DFT results

With r²SCAN, we obtain for YTiRuSi2 [I-4m2] a cell volume per atom of 17.1 A^3/atom.
With r²SCAN+rVV10, we obtain for AgRb3I2 [I4/mmm, No. 139] a cell volume per atom of 47.9 A^3/atom.
With r²SCAN+rVV10, we obtain for Rh2CuF11 [Iba2, No. 45] a cell volume per atom of 13.7 A^3/atom.
With r²SCAN, we obtain for Sc3IrCu2 [P-3m1] a cell volume per atom of 16.8 A^3/atom.